First-principles data

aluminum (Al) (Fm-3m), in shear on (110) along [1-10], other stresses relaxed by r2SCAN meta-GGA => length of the most stretched Al–Al bond at 17.5% shear strain 2.976 Å